Calculated properties

orthorhombic CoFeNiTa (Pmmm, orthorhombic); r2SCAN; Ta 5d projected DOS at the Fermi level (states/eV per Ta atom): 0.19; Fe 3d projected DOS at the Fermi level (states/eV per Fe atom): 0.54; Co 3d projected DOS at the Fermi level (states/eV per Co atom): 0.27; Ni 3d projected DOS at the Fermi level (states/eV per Ni atom): 0.18
rhombohedral HfN8Sc3Zr4 (R-3m, rhombohedral); r2SCAN; Sc 3d projected DOS at the Fermi level (states/eV per Sc atom): 0.25; Hf 5d projected DOS at the Fermi level (states/eV per Hf atom): 0.29; Zr 4d projected DOS at the Fermi level (states/eV per Zr atom): 0.49; N 2p projected DOS at the Fermi level (states/eV per N atom): 0.085
tetragonal AuCa4Pd (P4/mmm, tetragonal); r2SCAN; Ca 3d projected DOS at the Fermi level (states/eV per Ca atom): 0.29; Pd 4d projected DOS at the Fermi level (states/eV per Pd atom): 0.043; Au 5d projected DOS at the Fermi level (states/eV per Au atom): 0.021
monoclinic MgMo6Te6 (C2/m, monoclinic); r2SCAN+rVV10; Mo 4d projected DOS at the Fermi level (states/eV per Mo atom): 0.26; Te 5s projected DOS at the Fermi level (states/eV per Te atom): 0.001; Te 5p projected DOS at the Fermi level (states/eV per Te atom): 0.063
rhombohedral BiSc2Se (R3m, rhombohedral); r2SCAN; Sc 3d projected DOS at the Fermi level (states/eV per Sc atom): 1.00; Bi 6s projected DOS at the Fermi level (states/eV per Bi atom): 0.005; Bi 6p projected DOS at the Fermi level (states/eV per Bi atom): 0.11; Se 4p projected DOS at the Fermi level (states/eV per Se atom): 0.038
monoclinic HfNNiO (P21/m, monoclinic); r2SCAN; Ni 3d projected DOS at the Fermi level (states/eV per Ni atom): 0.61; Hf 5d projected DOS at the Fermi level (states/eV per Hf atom): 0.092; O 2p projected DOS at the Fermi level (states/eV per O atom): 0.024; N 2p projected DOS at the Fermi level (states/eV per N atom): 0.21
hexagonal BaPd4Sn2Sr (P-6m2, hexagonal); r2SCAN; Ba 5d projected DOS at the Fermi level (states/eV per Ba atom): 0.44; Sr 4d projected DOS at the Fermi level (states/eV per Sr atom): 0.33; Pd 4d projected DOS at the Fermi level (states/eV per Pd atom): 0.30; Sn 5s projected DOS at the Fermi level (states/eV per Sn atom): 0.039; Sn 5p projected DOS at the Fermi level (states/eV per Sn atom): 0.89
tetragonal Al4Rh5V (P4/mmm, tetragonal); r2SCAN; V 3d projected DOS at the Fermi level (states/eV per V atom): 1.09; Rh 4d projected DOS at the Fermi level (states/eV per Rh atom): 0.36; Al 3p projected DOS at the Fermi level (states/eV per Al atom): 0.10
monoclinic Ca2Pd2Pt (C2/c, monoclinic); r2SCAN; Ca 3d projected DOS at the Fermi level (states/eV per Ca atom): 0.19; Pd 4d projected DOS at the Fermi level (states/eV per Pd atom): 0.18; Pt 5d projected DOS at the Fermi level (states/eV per Pt atom): 0.27
tetragonal CaLa4Te5 (I4/m, tetragonal); r2SCAN+rVV10; Ca 3d projected DOS at the Fermi level (states/eV per Ca atom): 0.27; La 5d projected DOS at the Fermi level (states/eV per La atom): 0.93; La 4f projected DOS at the Fermi level (states/eV per La atom): 0.21; Te 5s projected DOS at the Fermi level (states/eV per Te atom): 0.003; Te 5p projected DOS at the Fermi level (states/eV per Te atom): 0.064
monoclinic Al5Ga2Sc4 (P2/m, monoclinic); r2SCAN; Sc 3d projected DOS at the Fermi level (states/eV per Sc atom): 0.85; Ga 4s projected DOS at the Fermi level (states/eV per Ga atom): 0.021; Ga 4p projected DOS at the Fermi level (states/eV per Ga atom): 0.25; Al 3p projected DOS at the Fermi level (states/eV per Al atom): 0.27
orthorhombic GeSnY2Zn (Pmmn, orthorhombic); r2SCAN; Y 4d projected DOS at the Fermi level (states/eV per Y atom): 0.40; Zn 3d projected DOS at the Fermi level (states/eV per Zn atom): 0.007; Sn 5s projected DOS at the Fermi level (states/eV per Sn atom): 0.006; Sn 5p projected DOS at the Fermi level (states/eV per Sn atom): 0.17; Ge 4s projected DOS at the Fermi level (states/eV per Ge atom): 0.005; Ge 4p projected DOS at the Fermi level (states/eV per Ge atom): 0.14
cubic Bi6Rh7Y4 (Im-3m, cubic); r2SCAN; Y 4d projected DOS at the Fermi level (states/eV per Y atom): 0.37; Rh 4d projected DOS at the Fermi level (states/eV per Rh atom): 0.62; Bi 6s projected DOS at the Fermi level (states/eV per Bi atom): 0.044; Bi 6p projected DOS at the Fermi level (states/eV per Bi atom): 0.25
Cu3GeCl2F6 (C2/m); r2SCAN+U; Cu 3d projected DOS at the Fermi level (states/eV per Cu atom): 0.57; Ge 4s projected DOS at the Fermi level (states/eV per Ge atom): 0.002; Ge 4p projected DOS at the Fermi level (states/eV per Ge atom): 0.003; Cl 3p projected DOS at the Fermi level (states/eV per Cl atom): 0.22; F 2p projected DOS at the Fermi level (states/eV per F atom): 0.026
Sr3Zn2Bi4 (C2/m); r2SCAN+rVV10; Sr 4d projected DOS at the Fermi level (states/eV per Sr atom): 0.25; Zn 3d projected DOS at the Fermi level (states/eV per Zn atom): 0.009; Bi 6s projected DOS at the Fermi level (states/eV per Bi atom): 0.032; Bi 6p projected DOS at the Fermi level (states/eV per Bi atom): 0.68
tetragonal AlIr5Nb4 (P4/mmm, tetragonal); r2SCAN; Nb 4d projected DOS at the Fermi level (states/eV per Nb atom): 0.95; Ir 5d projected DOS at the Fermi level (states/eV per Ir atom): 0.38; Al 3p projected DOS at the Fermi level (states/eV per Al atom): 0.11